DFT results

* C$_{7}$H$_{12}$AgBrN$_{2}$O$_{7}$S (P$\bar{1}$, #2): r2SCAN+rVV10 mean Bader basin volume (Ag) 25.3 Å³, mean Bader basin volume (C) 8.9 Å³, mean Bader basin volume (O) 16.8 Å³, mean Bader basin volume (N) 15.9 Å³, mean Bader basin volume (H) 3.2 Å³, mean Bader basin volume (S) 5.0 Å³